Relaxed structures from a DFT study of F on C's site at the Si core of the 90° Shockley partial in SiC (F-43m)

They can include metastable forms and reference structures, such as a clean host or a free molecule. Learned potentials proposed many of the starting structures, and made any amorphous part.

The defect in the dipole's cell (C287FSi288, charge +1), relaxed in r2SCAN:
576
Lattice="15.0888 -15.1411 0.0158 16.9147 15.1411 -0.0209 0 0 12.3218" pbc="T T T"
C 19.136 -7.874 0.005
Si 20.905 -7.259 0.006
C 15.643 -5.363 0.005
C 20.926 -5.386 0.01
Si 22.699 -4.789 0.026
Si 17.432 -4.736 0.005
C 22.752 -2.903 0.026
C 27.842 -2.918 0.005
C 12.178 -2.812 0.009
C 17.539 -2.847 0.004
Si 14.028 -2.199 0.009
C 2.614 -0.311 0.018
C 14.28 -0.313 0.021
Si 16.096 0.325 0.002
C 16.279 2.211 0.004
C 27.268 2.159 0
C 11.05 2.313 0.012
Si 18.084 2.842 -0.003
Si 12.813 2.888 0.011
C 18.153 4.732 0.001
C 23.549 4.681 0.023
C 12.858 4.753 0.013
Si 25.351 5.329 -0.004
Si 9.342 5.376 -0.004
Si 14.626 5.374 0.007
Si 19.95 5.352 0.002
C 9.338 7.231 0.004
C 14.63 7.25 0.008
C 19.963 7.25 -0.003
Si 11.101 7.849 0.023
Si 16.396 7.885 -0.002
Si 21.751 7.882 -0.003
C 11.078 9.711 0.049
C 16.356 9.772 -0.008
Si 12.823 10.354 0.004
Si 18.119 10.406 -0.016
Si 10.873 0.468 0.148
Si 23.546 2.755 0.062
Si 24.522 -2.324 0.17
C 25.057 -0.5 0.603
Si 8.722 0.356 1.095
C 26.59 -0.493 1.312
C 9.388 -2.734 1.409
C 13.051 -12.934 1.539
Si 14.812 -12.294 1.543
C 14.737 -10.405 1.542
C 20.033 -10.379 1.533
Si 11.129 -9.802 1.544
Si 16.504 -9.772 1.544
C 11.127 -7.882 1.537
C 16.49 -7.885 1.543
C 21.776 -7.89 1.541
Si 12.927 -7.253 1.541
Si 18.26 -7.253 1.545
Si 7.541 -7.239 1.545
C 18.291 -5.371 1.545
C 7.54 -5.305 1.53
C 12.963 -5.349 1.542
Si 20.067 -4.756 1.548
Si 9.359 -4.671 1.487
Si 14.772 -4.731 1.545
C 20.15 -2.871 1.542
C 3.802 -2.822 1.533
C 14.879 -2.836 1.55
Si 5.575 -2.167 1.53
Si 11.314 -2.158 1.54
Si 16.701 -2.205 1.542
C 22.174 -0.383 1.49
C 16.944 -0.318 1.529
Si 3.478 0.34 1.549
Si 18.77 0.311 1.5
Si 30.171 0.313 1.504
C 3.263 2.224 1.527
C 8.452 2.229 1.499
C 18.965 2.199 1.53
Si 26.269 2.728 1.546
Si 20.8 2.803 1.533
Si 4.986 2.891 1.512
Si 10.192 2.922 1.538
Si 15.436 2.855 1.546
C 15.496 4.739 1.547
C 20.847 4.708 1.54
C 26.243 4.668 1.531
Si 6.697 5.394 1.512
Si 17.277 5.369 1.541
C 22.663 7.248 1.54
C 17.287 7.258 1.539
Si 13.744 7.873 1.549
Si 19.066 7.887 1.535
C 13.709 9.748 1.548
C 19.031 9.783 1.527
Si 15.458 10.395 1.533
Si 20.807 10.42 1.52
C 15.365 12.28 1.518
Si 17.102 12.929 1.514
C 16.886 14.821 1.509
Si 23.545 -7.296 1.554
C 23.541 -5.449 1.562
Si 25.289 -4.839 1.626
Si 21.925 -2.274 1.555
Si 26.963 -2.329 1.552
C 5.349 -0.276 1.586
C 11.71 -0.28 1.643
Si 13.513 0.34 1.578
C 13.649 2.227 1.556
C 10.212 4.773 1.55
Si 22.654 5.325 1.561
Si 11.986 5.378 1.552
C 11.983 7.238 1.561
C 25.261 -2.996 1.714
C 24.385 2.108 1.653
Si 23.922 0.232 1.868
Si 8.405 -2.143 2.888
C 29.276 -0.335 3.004
Si 21.346 0.268 3.019
Si 27.4 0.266 2.958
Si 7.581 2.942 3.022
C 7.583 4.793 3.046
C 15.715 -12.926 3.081
Si 17.464 -12.287 3.085
C 12.049 -10.419 3.081
C 17.395 -10.404 3.083
Si 13.832 -9.781 3.081
Si 19.149 -9.764 3.079
C 8.44 -7.881 3.085
C 13.821 -7.884 3.08
C 19.132 -7.892 3.083
Si 15.607 -7.256 3.082
Si 20.894 -7.276 3.082
Si 10.232 -7.227 3.073
C 15.644 -5.365 3.083
C 20.903 -5.42 3.087
C 10.251 -5.29 3.053
Si 22.668 -4.847 3.094
Si 6.62 -4.677 3.073
Si 12.08 -4.703 3.08
Si 17.432 -4.736 3.084
C 22.676 -3.021 3.091
C 27.846 -2.903 3.1
C 12.166 -2.802 3.091
C 17.536 -2.848 3.083
C 6.562 -2.737 3.056
Si 2.857 -2.202 3.073
Si 14.034 -2.192 3.092
Si 19.329 -2.224 3.08
C 2.627 -0.31 3.073
C 14.319 -0.305 3.118
C 19.551 -0.336 3.059
Si 0.821 0.323 3.06
Si 16.128 0.327 3.088
C 16.295 2.214 3.083
C 21.662 2.156 3.096
C 27.243 2.165 3.059
C 5.84 2.323 3.065
C 11.06 2.313 3.098
Si 18.097 2.842 3.076
Si 29.031 2.821 3.053
Si 12.84 2.905 3.097
C 18.161 4.735 3.079
C 23.547 4.682 3.123
C 12.861 4.763 3.095
Si 25.352 5.328 3.079
Si 9.342 5.4 3.081
Si 14.633 5.379 3.088
Si 19.957 5.355 3.08
C 9.338 7.25 3.087
C 14.632 7.253 3.088
C 19.971 7.258 3.075
Si 11.106 7.849 3.106
Si 16.398 7.887 3.08
Si 21.762 7.892 3.076
C 11.088 9.7 3.131
C 16.356 9.773 3.073
C 21.741 9.809 3.062
Si 12.824 10.36 3.094
Si 18.119 10.406 3.066
C 18.019 12.295 3.055
Si 14.461 12.918 3.05
Si 6.061 0.47 3.17
Si 11.147 0.511 3.189
Si 23.535 2.757 3.182
Si 24.356 -2.348 3.267
C 23.845 -0.514 3.731
F 9.498 0.109 3.663
C 22.307 -0.503 4.406
Si 8.043 0.605 4.425
C 9.358 -2.636 4.538
C 26.733 -0.379 4.543
C 13.037 -12.936 4.614
Si 14.806 -12.299 4.619
C 14.733 -10.408 4.621
C 20.032 -10.371 4.627
Si 11.148 -9.778 4.62
Si 16.502 -9.774 4.622
C 11.138 -7.866 4.611
C 16.488 -7.887 4.623
C 21.778 -7.882 4.623
Si 18.258 -7.256 4.622
Si 23.546 -7.282 4.642
Si 7.542 -7.232 4.625
Si 12.934 -7.245 4.618
C 18.287 -5.377 4.625
C 23.543 -5.429 4.647
C 7.541 -5.293 4.613
C 12.969 -5.346 4.616
Si 20.06 -4.768 4.625
Si 14.775 -4.729 4.623
Si 9.347 -4.631 4.583
C 20.136 -2.894 4.623
C 3.795 -2.834 4.611
C 14.887 -2.838 4.627
Si 21.907 -2.329 4.613
Si 26.957 -2.271 4.629
Si 5.556 -2.162 4.611
Si 16.705 -2.203 4.625
Si 11.309 -2.131 4.631
C 5.198 -0.284 4.649
C 16.95 -0.317 4.627
Si 3.429 0.335 4.623
Si 18.754 0.316 4.607
Si 30.15 0.311 4.562
C 3.258 2.226 4.612
C 13.665 2.234 4.637
C 18.956 2.206 4.62
C 8.44 2.373 4.587
Si 20.782 2.82 4.621
Si 26.339 2.808 4.631
Si 4.981 2.903 4.614
Si 10.208 2.943 4.644
Si 15.449 2.858 4.628
C 15.502 4.742 4.627
C 20.842 4.72 4.625
C 26.279 4.715 4.614
C 10.219 4.789 4.625
Si 22.649 5.34 4.644
Si 6.697 5.401 4.598
Si 11.992 5.388 4.639
Si 17.283 5.37 4.622
C 11.988 7.246 4.644
C 17.29 7.258 4.619
C 22.663 7.26 4.622
Si 13.75 7.875 4.63
Si 19.068 7.886 4.616
C 13.714 9.746 4.627
C 19.031 9.78 4.606
Si 15.46 10.399 4.612
Si 20.806 10.415 4.603
C 15.366 12.288 4.596
Si 17.105 12.933 4.593
C 16.888 14.825 4.572
Si 25.299 -4.825 4.685
C 25.276 -2.974 4.739
C 11.705 -0.251 4.733
Si 13.529 0.348 4.683
C 24.559 2.143 4.738
Si 24.989 0.26 4.951
C 7.805 -0.265 6.023
Si 10.235 -7.228 6.146
C 10.261 -5.3 6.121
C 6.52 -2.796 6.143
Si 8.309 -2.123 6.071
C 19.64 -0.339 6.107
C 29.359 -0.337 6.118
Si 0.809 0.323 6.149
Si 21.519 0.259 6.05
Si 27.566 0.265 6.076
C 21.694 2.158 6.138
C 5.872 2.262 6.148
Si 29.042 2.832 6.146
Si 7.579 2.968 6.135
C 7.575 4.81 6.143
C 21.728 9.792 6.146
Si 18.123 10.41 6.147
C 18.025 12.299 6.137
Si 14.467 12.91 6.138
C 15.708 -12.926 6.161
Si 17.455 -12.285 6.163
C 12.053 -10.411 6.162
C 17.394 -10.398 6.162
Si 13.835 -9.776 6.163
Si 19.146 -9.743 6.16
C 8.441 -7.875 6.166
C 13.822 -7.879 6.16
C 19.137 -7.871 6.163
Si 15.607 -7.254 6.163
Si 20.905 -7.254 6.165
C 15.644 -5.362 6.165
C 20.927 -5.382 6.169
Si 22.699 -4.786 6.186
Si 6.595 -4.692 6.156
Si 12.085 -4.706 6.151
Si 17.433 -4.735 6.166
C 22.752 -2.901 6.187
C 27.843 -2.914 6.166
C 12.187 -2.811 6.152
C 17.539 -2.845 6.166
Si 2.866 -2.197 6.16
Si 14.042 -2.194 6.167
Si 19.34 -2.221 6.157
C 2.622 -0.308 6.17
C 14.339 -0.313 6.195
Si 16.126 0.326 6.17
Si 6.018 0.368 6.189
C 16.294 2.215 6.17
C 27.268 2.16 6.16
C 11.088 2.357 6.174
Si 18.093 2.846 6.161
Si 23.547 2.757 6.223
Si 12.844 2.91 6.176
C 18.159 4.736 6.164
C 23.55 4.685 6.184
C 12.874 4.772 6.175
Si 25.352 5.334 6.157
Si 9.343 5.403 6.164
Si 14.637 5.385 6.169
Si 19.955 5.356 6.164
C 9.339 7.251 6.166
C 14.637 7.26 6.169
C 19.967 7.255 6.158
Si 11.104 7.86 6.187
Si 16.401 7.891 6.16
Si 21.755 7.888 6.16
C 11.08 9.719 6.211
C 16.36 9.777 6.153
Si 12.826 10.359 6.166
Si 24.522 -2.323 6.331
Si 10.956 0.512 6.317
C 25.057 -0.499 6.764
Si 8.832 0.518 7.341
C 26.59 -0.491 7.473
Si 9.361 -4.655 7.649
C 9.404 -2.724 7.579
C 8.457 2.327 7.638
C 13.051 -12.933 7.699
Si 14.812 -12.294 7.702
C 14.737 -10.404 7.702
C 20.027 -10.362 7.692
Si 11.129 -9.799 7.701
Si 16.504 -9.77 7.704
C 11.126 -7.876 7.691
C 16.49 -7.884 7.703
C 21.773 -7.876 7.706
Si 18.261 -7.252 7.705
Si 23.544 -7.288 7.719
Si 7.543 -7.229 7.708
Si 12.927 -7.249 7.699
C 18.291 -5.37 7.706
C 23.541 -5.443 7.724
C 7.546 -5.292 7.691
C 12.961 -5.346 7.698
Si 20.067 -4.755 7.71
Si 14.771 -4.729 7.706
C 20.15 -2.871 7.705
C 3.817 -2.815 7.702
C 14.878 -2.836 7.713
Si 21.925 -2.273 7.717
Si 26.963 -2.327 7.713
Si 16.701 -2.204 7.706
Si 5.598 -2.146 7.712
Si 11.337 -2.145 7.683
C 22.173 -0.383 7.652
C 16.954 -0.318 7.702
Si 3.46 0.344 7.713
Si 13.522 0.334 7.737
Si 18.774 0.311 7.667
Si 30.171 0.314 7.662
C 3.254 2.23 7.687
C 13.658 2.223 7.715
C 18.968 2.2 7.695
Si 26.27 2.729 7.707
Si 20.801 2.805 7.696
Si 4.971 2.913 7.677
Si 15.437 2.854 7.71
Si 10.208 2.958 7.704
C 15.499 4.739 7.708
C 20.849 4.711 7.702
C 26.244 4.67 7.691
C 10.222 4.802 7.71
Si 22.656 5.33 7.723
Si 6.69 5.414 7.681
Si 11.993 5.388 7.714
Si 17.279 5.37 7.704
C 11.989 7.247 7.722
C 17.29 7.26 7.701
C 22.667 7.255 7.702
Si 13.748 7.877 7.71
Si 19.07 7.891 7.697
C 13.711 9.752 7.709
C 19.037 9.787 7.69
Si 15.459 10.397 7.694
Si 20.815 10.429 7.686
C 15.366 12.282 7.679
Si 17.103 12.931 7.675
C 16.886 14.823 7.665
Si 25.29 -4.835 7.789
C 5.305 -0.26 7.761
C 11.774 -0.293 7.766
C 24.386 2.109 7.814
C 25.262 -2.993 7.876
Si 23.922 0.232 8.029
C 9.112 -0.279 9.039
Si 27.4 0.266 9.119
C 15.71 -12.925 9.242
Si 17.457 -12.284 9.247
C 12.049 -10.418 9.239
C 17.393 -10.401 9.244
Si 13.832 -9.779 9.241
Si 19.146 -9.759 9.244
C 8.441 -7.882 9.245
C 13.82 -7.882 9.24
C 19.13 -7.889 9.246
Si 15.606 -7.256 9.243
Si 20.894 -7.275 9.249
Si 10.234 -7.23 9.23
C 15.643 -5.365 9.245
C 10.253 -5.301 9.211
Si 12.077 -4.703 9.239
Si 17.431 -4.737 9.247
Si 6.647 -4.639 9.238
C 17.534 -2.849 9.247
C 6.641 -2.666 9.23
Si 2.856 -2.2 9.236
Si 19.327 -2.225 9.243
Si 8.597 -2.105 9.156
C 2.607 -0.308 9.233
C 19.552 -0.337 9.225
C 29.277 -0.335 9.164
Si 0.811 0.324 9.22
Si 21.346 0.268 9.183
C 11.02 2.237 9.234
C 16.289 2.212 9.248
C 27.243 2.165 9.22
C 5.816 2.358 9.222
Si 18.092 2.841 9.239
Si 29.031 2.822 9.213
Si 12.795 2.858 9.248
Si 7.572 2.954 9.183
C 18.16 4.735 9.241
C 7.578 4.804 9.21
Si 25.352 5.328 9.239
Si 9.342 5.401 9.245
Si 14.62 5.365 9.247
Si 19.958 5.358 9.242
C 14.627 7.244 9.248
C 19.975 7.264 9.236
Si 16.394 7.883 9.241
Si 21.769 7.904 9.238
C 16.355 9.77 9.234
C 21.759 9.829 9.225
Si 18.118 10.405 9.227
C 18.018 12.294 9.215
Si 14.461 12.918 9.211
C 20.903 -5.418 9.252
Si 22.668 -4.846 9.258
C 22.676 -3.021 9.253
C 27.845 -2.903 9.26
C 12.162 -2.803 9.252
Si 14.025 -2.19 9.255
C 14.304 -0.307 9.288
Si 10.877 0.348 9.267
Si 16.114 0.324 9.257
Si 5.994 0.506 9.345
C 21.662 2.156 9.258
Si 23.536 2.758 9.344
C 12.847 4.736 9.252
C 23.547 4.682 9.284
C 9.337 7.252 9.25
Si 11.106 7.849 9.268
C 11.088 9.699 9.292
Si 12.824 10.359 9.255
Si 24.356 -2.348 9.429
C 23.846 -0.515 9.892
Si 8.094 0.513 10.351
C 22.308 -0.503 10.568
C 9.4 -2.745 10.745
C 26.733 -0.38 10.704
Si 30.148 0.31 10.724
C 8.433 2.311 10.709
C 16.884 14.824 10.736
C 13.036 -12.936 10.776
Si 14.805 -12.299 10.782
C 14.732 -10.408 10.783
C 20.028 -10.367 10.793
Si 11.148 -9.78 10.781
Si 16.501 -9.774 10.785
C 11.138 -7.871 10.771
C 16.486 -7.887 10.785
C 21.778 -7.889 10.791
Si 18.257 -7.257 10.786
Si 23.545 -7.287 10.806
Si 7.541 -7.236 10.785
Si 12.932 -7.246 10.779
C 18.286 -5.378 10.788
C 23.543 -5.433 10.81
C 7.545 -5.304 10.777
C 12.966 -5.345 10.779
Si 20.06 -4.769 10.788
Si 25.298 -4.827 10.847
Si 9.36 -4.672 10.762
Si 14.772 -4.729 10.785
C 20.136 -2.895 10.786
C 3.797 -2.834 10.768
C 14.88 -2.839 10.791
Si 21.907 -2.33 10.775
Si 26.957 -2.272 10.79
Si 11.289 -2.159 10.806
Si 16.698 -2.206 10.788
Si 5.562 -2.147 10.763
C 5.143 -0.284 10.805
C 16.938 -0.32 10.793
Si 3.403 0.335 10.787
Si 13.436 0.34 10.819
Si 18.747 0.314 10.77
C 3.249 2.228 10.775
C 13.632 2.22 10.795
C 18.952 2.204 10.782
Si 15.424 2.847 10.786
Si 20.779 2.818 10.782
Si 26.34 2.807 10.792
Si 4.973 2.909 10.776
Si 10.187 2.893 10.768
C 15.491 4.733 10.787
C 20.84 4.719 10.786
C 26.279 4.712 10.774
C 10.214 4.758 10.78
Si 22.648 5.339 10.804
Si 6.699 5.39 10.766
Si 11.981 5.368 10.793
Si 17.274 5.364 10.782
C 11.984 7.232 10.803
C 17.286 7.254 10.78
C 22.662 7.257 10.783
Si 13.744 7.866 10.789
Si 19.066 7.884 10.776
C 13.712 9.74 10.788
C 19.031 9.778 10.767
Si 15.457 10.395 10.773
Si 20.807 10.418 10.762
C 15.363 12.285 10.757
Si 17.101 12.931 10.753
C 25.276 -2.976 10.901
C 11.576 -0.276 10.872
C 24.559 2.142 10.899
Si 24.989 0.259 11.112
C 7.777 -0.311 11.997
Si 8.301 -2.153 12.192
Si 21.518 0.258 12.21
Si 27.566 0.264 12.238
C 15.707 -12.927 12.324
Si 17.455 -12.286 12.327
C 12.052 -10.412 12.324
C 17.394 -10.399 12.326
Si 13.834 -9.777 12.325
Si 19.146 -9.747 12.326
C 8.44 -7.883 12.326
C 13.821 -7.88 12.322
Si 15.606 -7.254 12.325
Si 10.238 -7.244 12.312
C 10.267 -5.33 12.294
Si 6.59 -4.706 12.314
Si 12.083 -4.714 12.32
C 6.51 -2.816 12.302
Si 2.859 -2.2 12.314
Si 19.339 -2.223 12.317
C 19.639 -0.34 12.267
C 29.359 -0.339 12.28
Si 0.805 0.322 12.316
Si 6.03 0.348 12.293
C 5.87 2.242 12.298
C 21.693 2.156 12.298
Si 29.042 2.831 12.309
Si 7.59 2.896 12.277
C 7.583 4.76 12.303
C 21.722 9.784 12.305
C 18.02 12.296 12.295
Si 14.466 12.907 12.299
